[HSE06//r2SCAN+rVV10] initially bare m-HfO2(-111) after substitution of 6.9 O/nm² by 2 F per O removed, removal of one surface atom as HfF4(g), 1.31 nm² surface cell (remark: not checked against measurements; an upper bound): removal energy (at the easiest site found, with any ligands taken from the surface) = 3.48 eV
[transition-state theory on HSE06-D3(BJ)//r2SCAN+rVV10] AlN(0001)-(2×2):H with N adatoms, reaction Mg(C5H5)2(g) + H* → MgC5H5* + C5H6(g) (exchange with a surface group; the molecule's C atom bonds to the surface group's H atom, and the rest of the molecule stays on the surface) at a surface N adatom, 1.00 nm² surface cell (remark: not checked against measurements; a higher saddle may lie on the way; the products lie above the transition state; the saddle covers only a later part of the step): log10 of the rate constant of crossing the barrier in s⁻¹ (from the start of the path, 1100 °C) = 8.2, log10 of the rate constant of crossing the barrier in s⁻¹ (from the start of the path, 1350 °C) = 8.9, log10 of the rate constant of crossing the barrier in s⁻¹ (from the start of the path, 1600 °C) = 9.4
[GGA-PBEsol] anatase TiO2:S (1 S_O per 8 f.u.), stress-free, space group P1, the ideal anatase cell's axes a ≤ b, single domain at 0 K and fixed strain (remark: the same calculation in r2SCAN+rVV10 missed its lab check; functionals give different space groups; the cell is polar, so this may be a frozen ferroelectric's response): mean static permittivity = 56.4, static permittivity along a = 46.7, static permittivity along b = 87.8, static permittivity along c = 34.7
[RPBE//rev-vdW-DF2] surface reaction RuH(PF3)_ads → RuH_ads + PF3_ads over Ru(0001) (remark: this method puts whole depositions too far uphill; a bond is so stretched that an adsorbate may be little more than its pieces; a ligand is bound by another atom than usual): reaction energy (each species adsorbed separately) = -0.07 eV
[ωB97M-V/SMD//B3LYP-D4 with no outer waters] aqueous [Pt(C2H8N2)(H2O)2]²⁺, square planar, singlet, ligand bound by 2 amine N; ligand, in any protonation state: ethylenediamine: intrinsic atomic orbital charge on Pt = 0.83 e, intrinsic atomic orbital charge on the ethylenediamine ligand = 0.76 e, mean intrinsic atomic orbital charge per water ligand = 0.21 e, intrinsic atomic orbital charge on the most positive H = 0.452 e
[PW6B95-D3(BJ)//ωB97X-D3(BJ)] homogeneous gas-phase protolytic reaction between MoCl4 and HCOOH producing Mo(HCOO)Cl3 and HCl (remark: the same calculation in ωB97M-V missed its lab check on transition metals' reaction enthalpies): reaction enthalpy at 298 K = 15.9 kJ/mol
[transition-state theory on ωB97M-V//r2SCAN+rVV10] amorphous Si3N4 with 4.3×10¹⁴ cm⁻² NH2 and 4.3×10¹⁴ cm⁻² NH, reaction Ru(tmm)(CO)3 → Ru(tmm)(CO)2* + CO (Ru(tmm)(CO)3 = tricarbonyl(trimethylenemethane)ruthenium) at a full inhibitor layer of 2,2,6,6-tetramethyl-3,5-heptanedione (enol) (bound by Hthd + NH2* → C11H19O2* + NH3; 1.7 per nm²), less one molecule per cell,, in-plane cell area 1.16 nm², pressure of the gas 10 Pa (remark: not checked against measurements; its edge-sharing tetrahedra may be unusually reactive; one patch of a glass that a learned potential made; the reference layer relaxed to a lower form; the slab has a lower form; with estimated vibrations): log10 of the net rate per site in s⁻¹, ignoring competing reactions (150 °C) = -10.7, log10 of the net rate per site in s⁻¹, ignoring competing reactions (250 °C) = -8.7, log10 of the net rate per site in s⁻¹, ignoring competing reactions (350 °C) = -7.3
[GGA-PBEsol] Zr monovacancy on the Zr termination of CuAl2-type Zr2Si(110), non-reconstructed surface, lowest-γ termination (remark: not checked against measurements; this ideal face wouldn't be stable in equilibrium): effective formation energy (against the bulk, stoichiometric crystal at 300 °C) = 0.82 eV
[optB88-vdW//rev-vdW-DF2] CH3CH(CH2)CH3/Al3Sc(111), Al/Sc-terminated surface, surface cell area 1.16 nm² (remark: not checked against measurements): mean formation energy per adsorbate (0.9 per nm², against CH4(g) and H2(g)) = 2.01 eV, mean formation energy per adsorbate (1.7 per nm², against CH4(g) and H2(g)) = 1.96 eV, mean formation energy per adsorbate (2.6 per nm², against CH4(g) and H2(g)) = 1.94 eV, mean formation energy per adsorbate (3.4 per nm², against CH4(g) and H2(g)) = 1.90 eV, mean formation energy per adsorbate (4.3 per nm², against CH4(g) and H2(g)) = 2.13 eV, mean formation energy per adsorbate (5.2 per nm², against CH4(g) and H2(g)) = 2.39 eV
[r²SCAN] amorphous InGaZnO4 (a-InGaZnO4), Zn atom (neighbours O at 1.89, 1.96 and 2.11 Å; H at 1.59 Å; nearest metal Ga at 2.92 Å; 1.59 Å from the defect) at interstitial H (charge -1; as H on metal; nearest metals Zn at 1.6 Å, In at 1.9 Å, Zn at 2.6 Å, Ga at 3.0 Å and In at 3.3 Å) (remark: not checked against measurements; a learned potential made the glass; usually not the lowest form at this charge; without the cell's charged background, about 0.2 eV higher per unit of positive charge; with the core hole its sign may differ): initial-state Zn 1s binding-energy shift (relative to its element's mean in the defect-free film) = 0.38 eV, initial-state Zn 1s binding-energy shift (relative to the same atom without the defect) = 0.86 eV
[r2SCAN on r2SCAN+rVV10 geometries] α-cristobalite SiO2(101) with 4.9 Q³ silanols/nm², C atom (in C8H11O2Si; bonded to 3 H and O; one of 2 alike) of the adsorbed product of the step O-H* + SiPh(OMe)3 → O-SiPh(OMe)2* + MeOH, areal coverage of 0.61 per square nanometer (remark: the product may have lower forms): Bader charge of C (ground state) = 0.52 e, Bader charge of C (with the core hole, counting its charge) = -0.57 e, adsorbate's gain of Bader electrons with the core hole (which overstates the charge transfer) = 0.07, range of the initial-state C 1s shifts over the like atoms (highest less lowest) = 0.21 eV
[PBEsol ΔSCF on r2SCAN+rVV10 geometries] hydroxylated α-Al2O3 (0001) facet with bridge-bonded OH at a surface concentration of 15.3/nm², F atom (bonded to Hf; accepting an H bond from O; one of 3 alike) of intact adsorbed HfF4, areal coverage of 0.73 per square nanometer (remark: not checked against measurements): core-level F 1s binding-energy shift (relative to F bonded to Hf in gaseous HfF4) = -4.35 eV